Simulation summary

| crystal | case | theory | shortest Ti–N bond [Å] | max. Ti-N bond distance [Å] | bond length between surface Ti and adsorbate N [Å] |
|---|---|---|---|---|---|
| bare (100) face of TiN | surface Ti atom (bonded to 5 N, and to N of the adsorbate; 0.1 Å below the adsorbate-free surface's top heavy atom) beside intact adsorbed aniline, coverage 0.86 per nm² | r2SCAN+rVV10 | 2.06 | 2.13 | 2.37 |